Compound	Case	Functional	Remark	log10 of the pseudo-first-order rate constant in s⁻¹ per free site, from the gas at 1 Torr and 150 °C	log10 of the pseudo-first-order rate constant in s⁻¹ per free site, from the gas at 1 Torr and 250 °C	log10 of the pseudo-first-order rate constant in s⁻¹ per free site, from the gas at 1 Torr and 350 °C	log10(k/s⁻¹) from the adsorbed state at 150 °C	log10(k/s⁻¹) from the adsorbed state at 250 °C	log10(k/s⁻¹) from the adsorbed state at 350 °C
amorphous SiO2 with 4.1 F per nm²	ligand transfer F* + AlCl2(CH3) → Cl* + AlFCl(CH3), which hands Cl to a top Si atom (originally bonded to 3 O and 1 F), 1.45 nm² cell	transition-state theory on r2SCAN+rVV10	this method missed its lab check on barriers; a higher saddle may lie on the way; one patch of a glass that a learned potential made; the products lie above the transition state; the surface is metastable, as it has a lower form	-2.5	-2.0	-1.6	0.2	2.5	4.0